DFT results

Formula; Symmetry; Case; Theory; Remark; Result
orthorhombic LaO3Ti; Pnma; +6.75% shear strain between [010] and [001]; MACE-MPA-0 (machine-learned potential); -; "E(ε) − E(0) 11.37 meV/atom; shear stress 4.281 GPa"
ordered W0.5Mo0.5Se0.25Te1.75; P3m1; -1% uniaxial strain along [1-100]; r2SCAN+rVV10; -; "E(ε) − E(0) 1.080 meV/atom; uniaxial stress (tension positive) -1.337 GPa"
ordered InSe0.5S0.5; P-6m2; +2% biaxial strain in the (0001) plane; SevenNet-l3i5+D3(BJ) (machine-learned potential); -; "E(ε) − E(0) 6.206 meV/atom; average in-plane stress (tensile positive) 1.714 GPa"
ordered Ge0.75Si0.25; P2_1/m; -1% biaxial strain in the (001) plane; CHGNet 0.3.0 (machine-learned potential); -; "E(ε) − E(0) 0.872 meV/atom; average in-plane stress (tensile positive) -0.608 GPa"
Ag3PSe4; Pmn2_1; +1.6% biaxial strain in the (100) plane; PET-OMat-S+D3(BJ) (machine-learned potential); -; "E(ε) − E(0) 2.751 meV/atom; average in-plane stress (tensile positive) 1.136 GPa"
C2H6Cd; P21/c; +6.75% shear strain between [010] and [100]; rVV10; -; "E(ε) − E(0) 0.746 meV/atom; shear stress 0.292 GPa"
Pd7Ta; I4/mmm; +3% biaxial strain in the (110) plane; DFT (r2SCAN); doubtful; E(ε) − E(0) 27.73 meV/atom
Hg3ZnS2Te2; P3m1; +2.4% biaxial strain in the (0001) plane, other dimensions held; DFT-LDA; -; "E(ε) − E(0) 10.43 meV/atom; average in-plane stress (tensile positive) 2.678 GPa"
FeSn2; I4/mcm; -1.6% biaxial strain in the (001) plane; DFT (PBEsol); -; "E(ε) − E(0) 6.871 meV/atom; average in-plane stress (tensile positive) -3.846 GPa"
MgPb3SnTe5; R3m; -2% uniaxial strain along [11-20]; DFT (PBEsol); -; "E(ε) − E(0) 2.001 meV/atom; uniaxial stress (tension positive) -1.014 GPa"
ordered MnSi0.5Ge0.5; P2_1; +1.6% biaxial strain in the (001) plane, other dimensions held; DFT (r2SCAN); doubtful; "E(ε) − E(0) 6.666 meV/atom; average in-plane stress (tensile positive) 4.949 GPa"
As3Sr2Zn2; C2/m; -1.2% biaxial strain in the (001) plane; DFT (r2SCAN); -; "E(ε) − E(0) 2.788 meV/atom; average in-plane stress (tensile positive) -1.442 GPa"
Cd2CuGaS4; I-42m; -1.5% uniaxial strain along [001]; MACE-MPA-0 (machine-learned potential); -; "E(ε) − E(0) 0.668 meV/atom; uniaxial stress (tension positive) -0.613 GPa"
ordered Rb0.5K0.5Br0.5I0.5; P4/mmm; -1.6% biaxial strain in the (110) plane; DFT-LDA; -; "E(ε) − E(0) 3.017 meV/atom; average in-plane stress (tensile positive) -0.809 GPa"
InLa2O2; I4/mmm; +0.8% biaxial strain in the (001) plane; r2SCAN+SOC; -; "E(ε) − E(0) 1.546 meV/atom; average in-plane stress (tensile positive) 0.565 GPa"
AlAs3Ga4N2; R3m; +1% uniaxial strain along [1-100]; SevenNet-l3i5 (machine-learned potential); -; "E(ε) − E(0) 0.325 meV/atom; uniaxial stress (tension positive) 0.545 GPa"
β-O2Pb; P4_2/mnm; +1% biaxial strain in the (110) plane, other dimensions held; DFT (PBEsol); -; "E(ε) − E(0) 3.107 meV/atom; average in-plane stress (tensile positive) 3.562 GPa"
Ag5Au5Pt2; Pmmm; +1% uniaxial strain along [010]; EAM (force field); -; "E(ε) − E(0) 0.301 meV/atom; uniaxial stress (tension positive) 0.587 GPa"
ordered BaLaCuSe1.5S1.5; Pm; +1.5% biaxial strain in the (001) plane; PET-MAD-S 1.6+D3(BJ) (machine-learned potential); -; "E(ε) − E(0) 3.741 meV/atom; average in-plane stress (tensile positive) 1.426 GPa"
Hf2MnCo3; R-3m; -1% biaxial strain in the (0001) plane; PET-OMat-S (machine-learned potential); -; "E(ε) − E(0) 2.536 meV/atom; average in-plane stress (tensile positive) -3.045 GPa"
Ga2S2Te; I4_1md; -2% biaxial strain in the (110) plane; SevenNet-0 (machine-learned potential); -; "E(ε) − E(0) 2.333 meV/atom; average in-plane stress (tensile positive) -0.707 GPa"
ordered In0.125Ga0.625Al0.25P0.25As0.75; Fmm2; -4.5% biaxial strain in the (001) plane; PET-OMat-S (machine-learned potential); -; "E(ε) − E(0) 33.01 meV/atom; average in-plane stress (tensile positive) -5.312 GPa"
Ba2O9PbZr3; C2; +3.6% biaxial strain in the (100) plane, other dimensions held; DFT (PBEsol); -; "E(ε) − E(0) 34.61 meV/atom; average in-plane stress (tensile positive) 9.780 GPa"
Al2MoTi3; P-3m1; +1.5% uniaxial strain along [0001]; PET-OMAD-S (machine-learned potential); -; "E(ε) − E(0) 2.163 meV/atom; uniaxial stress (tension positive) 2.972 GPa"